derived from the RPA on the spins' coupling (on r2SCAN+U's orbitals) run on TlFeF6 (space group R-3) (remark: too small to rank the orders) finished: energy gain of the best antiparallel spin arrangement over parallel alignment in the random phase approximation = 5 meV per magnetic atom
derived from the RPA on the spins' coupling (on r2SCAN+U's orbitals) run on HfV2O6 (space group Pbcn) (remark: too small to rank the orders) finished: energy gain of the best antiparallel spin arrangement over parallel alignment in the random phase approximation = -0.4 meV per magnetic atom
derived from the RPA on the spins' coupling (on r2SCAN+U's orbitals) run on spinel CoFe2O4 (space group Fd-3m) finished: energy gain of the best antiparallel spin arrangement over parallel alignment in the random phase approximation = 86 meV per magnetic atom
derived from the RPA on the spins' coupling (on r2SCAN+U's orbitals) run on AgSnF6 (space group P-1) (remark: too small to rank the orders) finished: energy gain of the best antiparallel spin arrangement over parallel alignment in the random phase approximation = 0.4 meV per magnetic atom
derived from the RPA on the spins' coupling (on r2SCAN+U's orbitals) run on spiroffite (Mn2Te3O8) finished: energy gain of the best antiparallel spin arrangement over parallel alignment in the random phase approximation = 9 meV per magnetic atom
derived from the RPA on the spins' coupling (on r2SCAN+U's orbitals) run on MnSeO4 (space group Cmcm) finished: energy gain of the best antiparallel spin arrangement over parallel alignment in the random phase approximation = 6.5 meV per magnetic atom
derived from the RPA on the spins' coupling (on r2SCAN+U's orbitals) run on TlCuMnS2 (space group I-4m2) finished: energy gain of the best antiparallel spin arrangement over parallel alignment in the random phase approximation = 98 meV per magnetic atom
derived from the RPA on the spins' coupling (on r2SCAN+U's orbitals) run on ZrMoO4 (space group I41/amd) (remark: too small to rank the orders) finished: energy gain of the best antiparallel spin arrangement over parallel alignment in the random phase approximation = 1.3 meV per magnetic atom
derived from the RPA on the spins' coupling (on r2SCAN+U's orbitals) run on Tl2MoF6 (space group P-3m1) (remark: too small to rank the orders) finished: energy gain of the best antiparallel spin arrangement over parallel alignment in the random phase approximation = 0.3 meV per magnetic atom
derived from the RPA on the spins' coupling (on r2SCAN+U's orbitals) run on Na3MoO4 (space group Pmn21) finished: energy gain of the best antiparallel spin arrangement over parallel alignment in the random phase approximation = 1 meV per magnetic atom
derived from the RPA on the spins' coupling (on r2SCAN+U's orbitals) run on NaYMnWO6 (space group P21) finished: energy gain of the best antiparallel spin arrangement over parallel alignment in the random phase approximation = 7.2 meV per magnetic atom
derived from the RPA on the spins' coupling (on r2SCAN+U's orbitals) run on Li2Mn3TiO8 (space group C2/m) finished: energy gain of the best antiparallel spin arrangement over parallel alignment in the random phase approximation = 26 meV per magnetic atom
derived from the RPA on the spins' coupling (on r2SCAN+U's orbitals) run on Mn2SiO4 (space group Pnma) finished: energy gain of the best antiparallel spin arrangement over parallel alignment in the random phase approximation = 20 meV per magnetic atom